Computed values

* reaction Rh(EtCp)(cod)* → Rh(cyclo[CCH2CH2CHCHCH2CH2CH])(EtCp)* + H* on Rh(211) precovered with 1.1 (EtCp) per nm², 1.78 nm² cell, cod: 1,5-cyclooctadiene: harmonic transition-state theory on RPBE//rev-vdW-DF2 (remark: an adsorbate's ring lies on the surface, and has nearly left its metal; DFT didn't follow the whole path; may be too fast, as any rise to the separated fragments isn't counted; the reactant is unbound in this method, so this means little) log10 of the forward rate constant in s⁻¹ at 200 °C -2.9, log10 of the forward rate constant in s⁻¹ at 300 °C -0.3, log10 of the forward rate constant in s⁻¹ at 400 °C 1.6
* surface reaction CH$_{3}$C(O)$_{2}$CHC(CH)O* + O* ⟶ CH$_{3}$C(O)$_{2}$CHC(C)O* + OH* on the Ir(100) slab: harmonic transition-state theory on r²SCAN+rVV10//rev-vdW-DF2 (remark: the same calculation in rev-vdW-DF2 missed its lab check on barriers) log10 of the forward rate coefficient in s⁻¹ per surface site at 200 °C, for unit coverages of the reactants 2.9, log10 of the forward rate coefficient in s⁻¹ per surface site at 300 °C, for unit coverages of the reactants 4.7, log10 of the forward rate coefficient in s⁻¹ per surface site at 400 °C, for unit coverages of the reactants 5.9, base-10 logarithm of the per-site reverse rate constant in s⁻¹ at 300 °C and unit coverages 3.7